{"formula": "a free-standing (011) film of 8 cation layers cut from monoclinic (P21/c) Hf0.5Zr0.5O2", "case": "Hf and Zr in alternate planes, with 3 × (O replaced by NH) on each face per 38 Å² cell", "xc": "one-shot HSE06 on r²SCAN+rVV10 orbitals and geometries", "remark": "this method missed its lab check; sensitive to the arrangement of H; the k-mesh can miss a band edge", "bulk-referenced ionization potential on the side with the higher vacuum level [eV]": 6.38, "bulk-referenced IP of the surface with the lower vacuum energy [eV]": 6.35}
{"formula": "free-standing (011) slab of polar orthorhombic (Pca21) HfO2 with 8 cation layers", "case": "polar axis c, bare, faces named by its polarization as cut", "xc": "one-shot HSE06 on r²SCAN+rVV10 orbitals and geometries", "remark": "not checked against measurements; the film left that phase as it relaxed, and what it became depends on the search; the k-mesh can miss a band edge", "surface ionization energy at the positive end of the polarization [eV]": 6.91, "IP (P⁻ surface) [eV]": 6.91, "χ (P⁺ surface) [eV]": 1.32, "electron affinity of the negative polar surface [eV]": 1.32, "calculated energy gap (counting any surface states) [eV]": 5.6}